DFT results

Hf4C3N [Pm-3m, cubic]
functional: r2SCAN
superconducting temperature at other mu star (0.10): 0.49 K
superconducting temperature at other mu star (0.16): 0.00 K

Ba2TaO4 [I4/mmm, tetragonal]
functional: r2SCAN
superconducting temperature at other mu star (0.10): 0.56 K
superconducting temperature at other mu star (0.16): 0.00 K

ordered ZrSb0.5P0.5 [P63/mmc, hexagonal]
functional: PBEsol+SOC
superconducting temperature at other mu star (0.10): 0.00 K
superconducting temperature at other mu star (0.16): 0.00 K

Zr6O [P-31m]
functional: r2SCAN
superconducting temperature at other mu star (0.10): 0.71 K
superconducting temperature at other mu star (0.16): 0.00 K

NbV2C [Cmcm, orthorhombic]
functional: r2SCAN
superconducting temperature at other mu star (0.10): 0.00 K
superconducting temperature at other mu star (0.16): 0.00 K

ThPd2Si2 [I4/mmm]
functional: PBEsol+SOC
superconducting temperature at other mu star (0.10): 0.39 K
superconducting temperature at other mu star (0.16): 0.00 K

Ti4PdZn [P4/mmm, tetragonal]
functional: r2SCAN
superconducting temperature at other mu star (0.10): 0.83 K
superconducting temperature at other mu star (0.16): 0.13 K

Co3SnGe2 [P6/mmm, hexagonal]
functional: r2SCAN
superconducting temperature at other mu star (0.10): 0.00 K
superconducting temperature at other mu star (0.16): 0.00 K

SrAu2Ga2 [P4/nmm, tetragonal]
functional: PBEsol+SOC
superconducting temperature at other mu star (0.10): 2.0 K
superconducting temperature at other mu star (0.16): 1.0 K

LaMg2Sb2 [P-3m1, trigonal]
functional: r2SCAN
superconducting temperature at other mu star (0.10): 0.66 K
superconducting temperature at other mu star (0.16): 0.14 K

PdPt2Zn3 [P4/mmm, tetragonal]
functional: r2SCAN
superconducting temperature at other mu star (0.10): 0.00 K
superconducting temperature at other mu star (0.16): 0.00 K

rock-salt tin monoarsenide [Fm-3m, cubic]
functional: r2SCAN
superconducting temperature at other mu star (0.10): 2.5 K
superconducting temperature at other mu star (0.16): 0.92 K

Pd5TlP [P4/mmm, tetragonal]
functional: r2SCAN
superconducting temperature at other mu star (0.10): 0.00 K
superconducting temperature at other mu star (0.16): 0.00 K

LuNi2Ge2 [I4/mmm, tetragonal]
functional: r2SCAN
superconducting temperature at other mu star (0.10): 1.2 K
superconducting temperature at other mu star (0.16): 0.32 K

ThIrSi3 [I4mm, tetragonal]
functional: PBEsol+SOC
superconducting temperature at other mu star (0.10): 1.5 K
superconducting temperature at other mu star (0.16): 0.35 K

Sc2AsTe [P63/mmc, hexagonal]
functional: PBEsol+SOC
superconducting temperature at other mu star (0.10): 0.00 K
superconducting temperature at other mu star (0.16): 0.00 K

ThCr2Si2-type YIr2Si2
functional: PBEsol+SOC
superconducting temperature at other mu star (0.10): 0.20 K
superconducting temperature at other mu star (0.16): 0.00 K

413 MAX phase AlTi4N3
functional: r2SCAN
superconducting temperature at other mu star (0.10): 0.00 K
superconducting temperature at other mu star (0.16): 0.00 K

MgAgAu2 [I4/mmm]
functional: PBEsol+SOC
superconducting temperature at other mu star (0.10): 0.00 K
superconducting temperature at other mu star (0.16): 0.00 K

Ti3N [R-3c, rhombohedral]
functional: r2SCAN
superconducting temperature at other mu star (0.10): 5.5 K
superconducting temperature at other mu star (0.16): 2.2 K

ordered TiGe0.5Si0.5 [Amm2, orthorhombic]
functional: r2SCAN
superconducting temperature at other mu star (0.10): 0.00 K
superconducting temperature at other mu star (0.16): 0.00 K

Ta3Ga2 [P4/mbm, tetragonal]
functional: PBEsol+SOC
superconducting temperature at other mu star (0.10): 0.00 K
superconducting temperature at other mu star (0.16): 0.00 K

AlTi3N2 MAX phase
functional: r2SCAN
superconducting temperature at other mu star (0.10): 5.7 K
superconducting temperature at other mu star (0.16): 1.8 K

ScAl3 [P63/mmc]
functional: r2SCAN
superconducting temperature at other mu star (0.10): 0.00 K
superconducting temperature at other mu star (0.16): 0.00 K

YRh3C [Pm-3m, cubic]
functional: r2SCAN
superconducting temperature at other mu star (0.10): 0.00 K
superconducting temperature at other mu star (0.16): 0.00 K

Ba4RhAuZn2 [P-6m2]
functional: r2SCAN
superconducting temperature at other mu star (0.10): 0.00 K
superconducting temperature at other mu star (0.16): 0.00 K

yttrium platinum borocarbide [I4/mmm, tetragonal]
functional: PBEsol+SOC
superconducting temperature at other mu star (0.10): 21 K
superconducting temperature at other mu star (0.16): 15 K

Nb3Te [Pm-3n, cubic]
functional: r2SCAN
superconducting temperature at other mu star (0.10): 5.3 K
superconducting temperature at other mu star (0.16): 2.4 K

pyrite-type platinum dibismuthide
functional: PBEsol+SOC
superconducting temperature at other mu star (0.10): 0.00 K
superconducting temperature at other mu star (0.16): 0.00 K

L1₀-ordered AgAu
functional: r2SCAN
superconducting temperature at other mu star (0.10): 0.00 K
superconducting temperature at other mu star (0.16): 0.00 K

LuAu4 [I4/m]
functional: PBEsol+SOC
superconducting temperature at other mu star (0.10): 0.00 K
superconducting temperature at other mu star (0.16): 0.00 K

CaRh2B2 [Fddd, orthorhombic]
functional: r2SCAN
superconducting temperature at other mu star (0.10): 0.00 K
superconducting temperature at other mu star (0.16): 0.00 K